Simulation summary

an isolated Al atom on a MoS2 monolayer under 3% in-plane biaxial tensile strain was studied in transition-state theory on r²SCAN+rVV10 (remark: this method missed its lab check on barriers; may depend on the cell and k-mesh), where its jump rate per path along the easiest diffusion direction at 25 °C equals 7e+07 s⁻¹, its jump rate per path along the easiest diffusion direction at 100 °C equals 6.4e+08 s⁻¹, its jump rate per path along the easiest diffusion direction at 250 °C equals 8e+09 s⁻¹ and its jump rate per path along the easiest diffusion direction at 400 °C equals 3.2e+10 s⁻¹.

Within HSE, near-interface oxygen vacancy in a-La2O3/a-HfO2 (a-HfO2 side, 1.2 Å from interface 2, local coordination 3 Hf + 1 La) (remark: one site in one model; this method missed its lab check) is found to have a Fermi contact coupling of 177Hf at the atom carrying the most spin, charge state +1 of 67.5 MHz.

Within HISS + one-dimensional multiphonon theory with HSE06 coupling, Co_Si in 3C-SiC (overall spin moment 0 μB when the defect charge is +1, 1 μB when it is 0) (remark: such values missed their lab check badly, and real capture can be far faster) is found to have a hole-capture cross section of the 0 charge state at room temperature, direct multiphonon process of 4.5e-18 cm².

The Ta_Hf-Si_Hf complex in HfZrO4 in No. 7 (polar o-phase, (001) planes stacked Hf/Zr/Hf/Zr, q = -1) was studied in r²SCAN (remark: such values missed their lab check, which had only other elements), where its defect-induced change in the 3d binding energy of one zirconium atom 2.8 Å from the center of the defect (initial-state model, relative to the perfect crystal) equals -0.03 eV, its defect-induced change in the 4f binding energy of one hafnium atom 4.3 Å from the center of the defect (initial-state model, relative to the perfect crystal) equals -0.50 eV, its initial-state ΔEB(Zr 3d), defective minus perfect crystal, for a single atom 5.2 Å from the defect centre (lower signed value of 2 site types there) equals -0.37 eV and its initial-state ΔEB(Zr 3d) w.r.t. perfect crystal (one atom at r = 5.2 Å from defect center, higher-valued of 2 site types at this r) equals -0.26 eV.